Rb<sub>3</sub>Dy<sub>2</sub>BiTe<sub>6</sub> (space group C2/m) by r2SCAN+rVV10 -> distance to the next valence band 0.00 eV
Ba2IrZn3Sn4 (space group P-4m2) by r²SCAN -> interband ε2 (3 eV) 11, interband ε2 (5 eV) 7.4